First-principles data

We ran DFT (r2SCAN) on Ni7P4 in P-6m2 and found that its fractional change in magnetic moment per fractional change in volume is 5.48 and its bulk modulus is 194 GPa.
We ran DFT (r2SCAN) on Ba3F10Nb in Cmcm and found that its B/G ratio is 2.39, its longitudinal speed of sound is 4.47 km/s, its vt is 2.32 km/s, its Debye sound velocity vD is 2.59 km/s, its Debye characteristic temperature is 308 K and its minimum lattice thermal conductivity is 0.81 W/(m·K).